{"compound": "gas-phase reaction Sn(hmds)2 + H2O → Sn(hmds)(OH) + SiMe3(NHSiMe3)", "system": "hmds: bis(trimethylsilyl)amido", "method": "ωB97M-V//PBE0-D3(BJ)", "remark": "not checked against measurements; the reactants first form a complex; the barrier from the reactants' complex may be much higher", "activation enthalpy at 298 K (one step, from separated reactants) [kJ/mol]": -16.6, "Gibbs energy of activation at 298 K and 1 bar (one step, from separated reactants) [kJ/mol]": 33, "Gibbs energy of activation at 500 K and 1 bar (one step, from separated reactants) [kJ/mol]": 67, "Gibbs energy of activation at 700 K and 1 bar (one step, from separated reactants) [kJ/mol]": 101}
{"compound": "gas-phase reaction Zr(OiPr)4 → ZrH(OiPr)3 + Me2CO", "method": "ωB97M(2)//ωB97M-V", "remark": "not checked against measurements; the saddle lies below the separated products", "activation enthalpy at 298 K (one step) [kJ/mol]": 185.8}
{"compound": "gas-phase reaction AlH(CH3)2 + SiH3N(CH3)2 → AlH(N(CH3)2)(CH3) + SiH3CH3", "method": "r²SCAN-D4//ωB97X-D3(BJ)", "remark": "not checked against measurements", "activation enthalpy at 298 K (from separated reactants, singlet path) [kJ/mol]": -2.9}
{"compound": "the gas-phase reaction CH2CHCHCH2 → CH2CCCH2 + H2", "method": "r²SCAN+rVV10//PBE0-D3(BJ)", "remark": "the same calculation in ωB97M-V missed its lab check on main-group barriers", "activation enthalpy at 298 K (one step) [kJ/mol]": 451.3}
{"compound": "the gas-phase reaction BiH2(tBu) → BiH + isobutane", "method": "ωB97M-V//PBE0-D3(BJ)", "remark": "not checked against measurements; the products need a change of spin", "activation enthalpy at 298 K (one step) [kJ/mol]": 148.1, "Gibbs energy of activation at 298 K and 1 bar (one step) [kJ/mol]": 147, "Gibbs energy of activation at 500 K and 1 bar (one step) [kJ/mol]": 146, "Gibbs energy of activation at 700 K and 1 bar (one step) [kJ/mol]": 146}
{"compound": "gas-phase reaction AlH2(MeCp) → AlH3 + cyclo[C(CH2)CHCHCHCH]", "method": "optB88-vdW//PBE0-D3(BJ)", "remark": "the same calculation in ωB97M-V missed its lab check on main-group barriers; the saddle lies below the separated products; a bond opens before this saddle, over an unknown barrier", "activation enthalpy at 298 K (one step) [kJ/mol]": 154.8}
{"compound": "gas-phase reaction AlCpI2 → AlCp + I2", "method": "r²SCAN-D4//PBE0-D3(BJ)", "remark": "the same calculation in ωB97M-V missed its lab check on main-group barriers; the saddle lies below the separated products; the program warned about an electronic state; a bond opens before this saddle, over an unknown barrier", "activation enthalpy at 298 K (one step) [kJ/mol]": 253.3}
{"compound": "gas-phase reaction SiCl3(CH2CH2CH3) + Si(NH2)3 → SiCl2(CH2CH2CH3) + SiCl(NH2)3", "system": "second reactant: a molecular model of a K centre, which is a threefold Si with an unpaired electron; surface modeled: silicon nitride", "method": "r²SCAN-D4//ωB97X-D3(BJ)", "remark": "not checked against measurements", "activation enthalpy at 298 K (from separated reactants, doublet path) [kJ/mol]": 25.1}